LaBi2FeO6 (space group R3), at 15 GPa; LAK; magnetic moment: 0.5 μ_B/atom
Na3V3O8 (space group P-3m1); PBE+U; magnetic moment: 0.0 μ_B/atom
R-phase BiFeO3, ε_biax = +2.4% in the (0001) plane; DFT (PBEsol); magnetic moment: 0.0 μ_B/atom; vs lab value: BiFeO3 (perovskite): saturation moment per atom 0.01 μB (in a saturating field, 5 K, weak ferromagnetism of canted antiferromagnet, epitaxial film, SQUID magnetometry)
lanthanum iron gallium oxide (LaFeGa2O6) (space group I-42m); DFT (r2SCAN); magnetic moment: 0.5 μ_B/atom
SeTe3V2 (space group P3m1), lattice fixed to that of Mo2SeTe3; DFT (LDA); magnetic moment: 0.3 μ_B/atom
MnO6Se2 (space group P21/c), [001] axis strained uniaxially by +3%; DFT (r2SCAN); magnetic moment: 0.3 μ_B/atom
ruthenium hydride (RuH3) (space group R-3c), at a pressure of 12 GPa; DFT (PBE); magnetic moment: 0.0 μ_B/atom
BaMnO3 (space group Pm-3m); DFT (PBE); magnetic moment: 0.0 μ_B/atom
VSe2, sheet, +1% uniaxial strain along a shortest lattice vector, other dimensions held; DFT (PBE) (remark: not the ground state; doubtful); magnetic moment: 0.2 μ_B/atom
AsEuFe2P (space group I4mm), -2.4% strain along [100], no Poisson relaxation; DFT (PBE); magnetic moment: 1.4 μ_B/atom
V3Fe2Ir intermetallic (space group Pmma); DFT (PBE); magnetic moment: 0.0 μ_B/atom
ScLaBiFeO6 (space group R3), +0.8% biaxial strain in the (0001) plane; DFT (PBE); magnetic moment: 0.5 μ_B/atom